Compound; Space group; Method; Result
Mn3SbP4O16; Pm; r2SCAN+U; "electron effective mass along the b axis 0.57 m0; me*[100] 1.9 m0; electron m* (∥ c) 8.9 m0"
LuInO3; P63cm; r2SCAN; "electron effective mass in the ab plane 0.36 m0; electron m* (∥ c) 0.37 m0"
YEuSi2O7; C2; r2SCAN; "electron effective mass at 26° from [101] 7.1 m0; electron effective mass along the b axis 9.6 m0"
AuCsS3; C2/c; r2SCAN+rVV10; "electron mass 7° off the a-axis 0.74 m0; electron effective mass me* at 7° from the (001) normal 0.87 m0; electron effective mass along the b axis 1.3 m0"
CuYLa2S5; Pnma; r2SCAN; "electron effective mass along the b axis 0.51 m0; electron m* (∥ c) 0.74 m0; me*[100] 1.2 m0"
HgPbK2O4; P2/m; r2SCAN; "electron effective mass along the b axis 0.33 m0; me*[100] 0.36 m0; effective mass of electrons along the ab-plane normal 0.44 m0"
NaKCs4Sb2; P-6m2; r2SCAN+rVV10; "electron effective mass in the ab plane 0.19 m0; electron m* (∥ c) 0.24 m0"
HgSr2P2; Cmc2_1; r2SCAN+rVV10; "electron effective mass along the b axis 0.16 m0; electron m* (∥ c) 0.20 m0; me*[100] 0.22 m0"